{"compound": "freestanding corundum-type Al2O3 (α phase, R-3c) nanosheet with (10-10) faces and a thickness of 12 cation layers", "system": "indexing cell 4.8 Å × 4.8 Å × 13.0 Å, HF uptake of 3 per 62 Å² per side", "method": "r²SCAN+rVV10", "remark": "not checked against measurements", "surface stress along the cell's 4.75 Å edge (positive if tensile) [N/m]": 0.19, "surface stress perpendicular to the cell's 4.75 Å edge (positive if tensile) [N/m]": 1.24, "magnitude of the shear surface stress along the cell's 4.75 Å edge [N/m]": 0.44}